Computed values

cubic K2ScRuO6 (Fm-3m), Lu-for-Sc substitution (Lu_Sc), 1 out of 4 by r²SCAN+SOC → ΔE<sub>sub</sub> 0.03 eV
monoclinic SrFeN<sub>2</sub> (P2<sub>1</sub>/c), (001)-oriented surface, 12.3 Å thick film by DFT (PBEsol) → workfunction 2.69 eV